Simulation summary

1. NbN on 4H-SiC(0001): r2SCAN with HSE06 band edges (remark: this method failed its lab check) φ$_{Bn}$ 1.35 eV, φ$_{Bp}$ 1.79 eV
2. trigonal AgScSe$_2$(0001) covered by bcc W(111): r2SCAN+rVV10 with HSE06 band edges (remark: this method failed a lab check: a barrier's change between two metals on one substrate) φ$_{Bn}$ 0.28 eV, φ$_{Bp}$ 1.07 eV
3. ScGa$_2$/Ge(100) stack: r2SCAN with HSE06 band edges (remark: this method failed its lab check) φ$_{Bn}$ 0.25 eV, φ$_{Bp}$ 0.40 eV
4. Rh/GaAs(100) stack: r2SCAN with HSE06 band edges (remark: this method failed a lab check: a barrier's change between two contacts on one III–V crystal; this method failed a lab check: a barrier's change between two nitrides or other such compounds on Si or Ge) φ$_{Bn}$ 0.69 eV, φ$_{Bp}$ 0.54 eV; vs lab value: Rh on GaAs: Schottky barrier for electrons 0.9 eV ((100) face, n-type, air-exposed surface, interfacial reaction likely)
5. a-Nb$_{0.7}$Si$_{0.3}$O$_{1.71}$N$_{0.43}$ on a GaN substrate: r2SCAN with hybrid band edges (remark: a learned potential made the glass; this method failed a lab check: barrier for electrons) conduction-edge offset (Nb$_{0.7}$Si$_{0.3}$O$_{1.71}$N$_{0.43}$ relative to GaN) 0.809 eV
6. hexagonal AlN(10$\bar{1}$0) covered by tetragonal Zr$_2$Ni(101): r2SCAN+rVV10 with HSE06 band edges (remark: this method failed a lab check: a barrier's change between two metals on one substrate) φ$_{Bn}$ 2.23 eV, φ$_{Bp}$ 3.41 eV
7. interfacial Al occupying an Ge-or-Si site in the CoSi$_2$(001)/Si$_{0.5}$Ge$_{0.5}$(001) contact, 1.62·10¹⁴ at./cm²: r2SCAN (remark: an idealized interface; this method failed its lab check) electron Schottky barrier height 0.53 eV, valence-band Schottky barrier 0.07 eV
8. Ru$_2$Si/ZnSe(110) stack: r2SCAN with HSE06 band edges (remark: this method failed a lab check: a barrier's change between two contacts on one III–V crystal; this method failed a lab check: a barrier's change between two nitrides or other such compounds on Si or Ge) φ$_{Bn}$ 0.91 eV, φ$_{Bp}$ 1.38 eV
9. monoclinic SrAl$_4$O$_7$(110) covered by orthorhombic SrSn(111): r2SCAN+rVV10 with HSE06 band edges (remark: this method failed a lab check: a barrier's change between two metals on one substrate) φ$_{Bn}$ 1.39 eV, φ$_{Bp}$ 4.20 eV
10. SnP$_3$/4H-SiC(000$\bar{1}$) stack: r2SCAN with HSE06 band edges (remark: this method failed its lab check) φ$_{Bn}$ 0.82 eV, φ$_{Bp}$ 2.31 eV
11. cubic ZrO$_2$(110) covered by fcc Cu(110): r2SCAN+rVV10 with HSE06 band edges (remark: this method failed a lab check: a barrier's change between two metals on one substrate) φ$_{Bn}$ 1.21 eV, φ$_{Bp}$ 3.78 eV; vs lab value: Cu on ZrO2: Schottky barrier for electrons 3.25 eV (ALD film on (100) Si, internal photoemission)
12. ZrNi on diamond(001): r2SCAN with HSE06 band edges (remark: this method failed its lab check) φ$_{Bn}$ 4.07 eV, φ$_{Bp}$ 1.23 eV
13. RhPb/SiGe(110) stack: r2SCAN with HSE06 band edges (remark: this method failed its lab check) φ$_{Bn}$ 0.68 eV, φ$_{Bp}$ 0.36 eV
14. Se-doped NiGe(212)/Ge(001) interface (Se on Ge site), 1.55·10¹⁴ at./cm²: HSE06 (remark: an idealized interface; the same calculation in r2SCAN failed its lab check) electron Schottky barrier height 0.35 eV, valence-band Schottky barrier 0.39 eV
15. Co$_2$Si/GaAs(100) stack: r2SCAN with HSE06 band edges (remark: this method failed a lab check: a barrier's change between two contacts on one III–V crystal; this method failed a lab check: a barrier's change between two nitrides or other such compounds on Si or Ge) φ$_{Bn}$ 0.70 eV, φ$_{Bp}$ 0.53 eV
16. CoSi2 on 6H-SiC(0001): r2SCAN with HSE06 band edges (remark: this method failed its lab check) φ$_{Bn}$ 1.18 eV, φ$_{Bp}$ 1.72 eV; vs lab value: CoSi2 on SiC (6H): Schottky barrier for electrons 1.05 eV (n-type, annealed at 700 C), Schottky barrier for holes 1.41 eV (p-type, annealed at 500-900 C, I-V)